{"compound": "TiSi2-type titanium digermanide", "system": "(100) slab, 6.2 Å film", "method": "LDA", "N(E) within ~0.2 eV of E_F [states/eV per atom]": 0.907}
{"compound": "AlGaO3", "space_group": "Pm", "method": "MACE-MPA-0+D3(BJ) (machine-learned potential)", "alloy formation enthalpy from the R3m parent compounds Al2O3 and Ga2O3 [meV atom⁻¹]": 10.01}
{"compound": "Bi4Sb4Se6TeS5", "space_group": "Pm", "method": "PBE+D3", "remark": "doubtful: it includes the strain energy of another functional's geometry", "alloy formation enthalpy from the R3m parent compounds Bi2Sb2Se3Te3 and Bi2Sb2Se3S3 [meV atom⁻¹]": 5.898}
{"compound": "actinium", "space_group": "Fm-3m", "system": "(110) slab, 9.8 Å film", "method": "r2SCAN", "average nearest-neighbour interatomic distance [Å]": 3.924, "slab thickness between the outermost nuclei [Å]": 7.832, "smallest interatomic separation [Å]": 3.916}
{"compound": "Ge2Bi3SbTe8", "space_group": "Pm", "system": "2D form, 1 layer", "method": "rev-vdW-DF2", "average nearest-neighbour interatomic distance [Å]": 3.008, "thickness d from the bottommost to the topmost atom [Å]": 11.04, "lattice parameter a [Å]": 4.316, "lattice parameter b [Å]": 7.486}
{"compound": "VAu4", "space_group": "I4/m", "system": "(110) surface, 13.8 Å film", "method": "PBE", "N(E) within ~0.2 eV of E_F [states/eV per atom]": 0.944, "spin polarization around the Fermi energy [%]": 58.42, "largest atomic spin magnetic moment [μB]": 2.131}
{"compound": "TiVC2", "space_group": "P4/mmm", "system": "(110) slab, 12.6 Å film", "method": "PBE", "remark": "doubtful: it includes the strain energy of another functional's geometry", "surface energy σ [J m-2]": 1.21}
{"compound": "C54 titanium disilicide", "system": "(001) slab, 8.4 Å film", "method": "optB86b-vdW", "remark": "doubtful: it includes the strain energy of another functional's geometry", "surface energy σ [J m-2]": 2.17}
{"compound": "tungsten hemicarbide", "space_group": "P-31m", "system": "N replacing C (NC) (site 2 of 2), 1 in 9", "method": "PET-MAD-S 1.6 (machine-learned potential)", "substitution energy E_sub [eV]": -0.16}
{"compound": "Ta4VC5", "space_group": "R-3m", "system": "Nb replacing Ta (Nb_Ta) (site 2 of 2), 1 in 16", "method": "PBEsol", "remark": "doubtful: the cells may differ in a second way, such as a distortion that only some of them made, so their differences needn't come from the stated change", "N(E) within ~0.4 eV of E_F [states/eV per atom]": 0.356}
{"compound": "Zn4Se2TeS", "space_group": "I-42m", "system": "(100) slab, 5.7 Å film", "method": "r2SCAN", "average nearest-neighbour interatomic distance [Å]": 2.453, "slab thickness between the outermost nuclei [Å]": 3.943, "smallest interatomic separation [Å]": 2.385}
{"compound": "rock salt tin antimonide", "space_group": "Fm-3m", "system": "(110) slab, 12.9 Å film", "method": "PBE", "N(E) within ~0.2 eV of E_F [states/eV per atom]": 0.423}
{"compound": "Mg2ZnO3", "space_group": "P-3m1", "system": "N replacing O (NO) (next to 3 Mg and 3 Zn), under +3% of biaxial strain in the (0001) plane ({111} on the underlying cubic axes), 1 in 12", "method": "LDA", "total magnetization of the cell [μB]": 1, "largest atomic spin magnetic moment [μB]": 0.527}
{"compound": "Sn2GeSiO8", "space_group": "C2", "system": "neutral Ge interstitial, 24-atom cell, from the pure elements", "method": "r2SCAN+rVV10", "remark": "doubtful: it includes the strain energy of another functional's geometry", "formation enthalpy [eV]": 1.08}
{"compound": "Sn2BiSb3Te8", "space_group": "Pm", "system": "2D form, 1 layer", "method": "LDA", "effective mass of electrons [m0]": 0.10}
{"compound": "ordered MoS1.5Te0.5", "space_group": "Cm", "system": "2D form, 2 layers", "method": "HSE06@PBE", "electron affinity [eV]": 3.67}
{"compound": "SnCdTe2", "space_group": "R-3m", "method": "LDA", "volume per atom [Å³/atom]": 28.4}
{"compound": "kotulskite (palladium monotelluride)", "space_group": "P6_3/mmc", "system": "(11-20) slab, 4.2 Å film", "expt.": "bulk PdTe (NiAs type, P63/mmc): band gap = 0 eV (a metal, no gap)", "method": "LDA", "calculated band gap [eV]": 0.00}
{"compound": "CuO", "space_group": "P42/mmc", "system": "(101) surface, 10.2 Å film", "method": "PBE", "average nearest-neighbour interatomic distance [Å]": 1.896, "slab thickness between the outermost nuclei [Å]": 8.716, "smallest interatomic separation [Å]": 1.840}
{"compound": "Zr3TiO8", "space_group": "I-42m", "method": "PBEsol", "remark": "doubtful: it includes the strain energy of another functional's geometry", "formation energy per atom [eV per atom]": -3.44}
{"compound": "Sr2Pd3AuGe4", "space_group": "C222", "method": "PET-MAD-S 1.6 (machine-learned potential)", "formation energy per atom [eV per atom]": -0.68}
{"compound": "WMoS2Se2", "space_group": "Cm", "method": "PBE+D3(BJ)", "harmonic mean of the directional hole effective masses [m0]": 0.816}
{"compound": "In2Ga2S3Se", "space_group": "Pm", "method": "PBE+D3(BJ)", "calculated band gap [eV]": 1.15}
{"compound": "Nb2CN", "space_group": "P-3m1", "method": "PBEsol", "volume per atom [Å³/atom]": 10.7}
{"compound": "HfWC", "space_group": "P3m1", "system": "(11-20) slab, 6.2 Å film", "method": "PW91", "calculated band gap [eV]": 0.00}
{"compound": "ilmenite-type sodium metaniobate", "space_group": "R-3", "system": "(10-11) slab, 13.3 Å film", "method": "PBE", "electron affinity [eV]": 2.39}
{"compound": "ScSbSe2Te", "space_group": "R3m", "system": "neutral Te-on-Se antisite (next to 6 Sb), 30-atom cell, from the pure elements", "method": "optB88-vdW", "remark": "doubtful: it includes the strain energy of another functional's geometry", "formation enthalpy [eV]": 0.81}
{"compound": "HfTiGe2", "space_group": "Amm2", "system": "(010) surface, 3.8 Å film", "method": "PET-MAD-S 1.6 (machine-learned potential)", "surface energy σ [J m-2]": 1.65}
{"compound": "La2YScO6", "space_group": "Cm", "method": "MACE-MPA-0+D3(BJ) (machine-learned potential)", "volume per atom [Å³/atom]": 14.5}
{"compound": "Li4PH", "space_group": "I4_1/a", "system": "(001) slab, 15.1 Å film", "method": "PBEsol", "surface energy σ [J m-2]": 0.73}
{"compound": "2H Cu3Al martensite", "system": "neutral Al vacancy (VAl), 32-atom cell, Al-rich", "method": "r2SCAN", "formation enthalpy [eV]": 2.03}
{"compound": "Mg2SnSiO6", "space_group": "R3", "system": "neutral O interstitial, 40-atom cell, from the pure elements", "method": "SevenNet-0 (machine-learned potential)", "formation enthalpy [eV]": 2.23}